DFT results

formula  system  theory  remark  result
hydroxylated (-111) surface of monoclinic HfO2 with 2.3 terminal and 2.3 bridging OH groups per nm²  F atom (bonded to C; one of 6 alike) of intact adsorbed octafluorocyclobutane, coverage 0.76 per nm²  r2SCAN ΔSCF on r2SCAN+rVV10 geometries  not checked against measurements  core-level F 1s binding-energy shift (relative to F bonded to C in gaseous C4F8) -0.41 eV; initial-state part of the F 1s shift (relative to F bonded to C in gaseous C4F8) 0.39 eV; final-state (screening) part of the F 1s shift (relative to F bonded to C in gaseous C4F8) -0.80 eV
CH3-capped (101) facet of SiO2 in the α-cristobalite phase with 4.9 Si–CH3 bonds per nm²  F atom (bonded to C of the surface) of reacted ClF3 (split into ClF (with no bond to the surface), CH3F (with CH3 from the slab, with no bond to the surface) and F (on Si)), coverage 0.61 per nm²  PBEsol ΔSCF on r2SCAN+rVV10 geometries  not checked against measurements; other products may be lower  core-level F 1s binding-energy shift (relative to F bonded to Cl in gaseous ClF3, the mean over its unlike such atoms) -1.69 eV